TM gives the (10-10) face of hcp Ba (t_film = 3.8 Å) a density of states within about 0.2 eV of the Fermi level of 2.945 states/eV per atom.

r2SCAN meta-GGA gives the (001) face of CaAgGe2 [Pnma] (t_film = 11.1 Å) a density of states within about 0.2 eV of the Fermi level of 0.264 states/eV per atom.